Calculated properties

V2Ag3Zn (space group P4/mmm) was studied in PBEsol (remark: not the ground state; doubtful), where its lowest optical phonon at the zone centre (negative if imaginary) equals 65.65 cm⁻¹.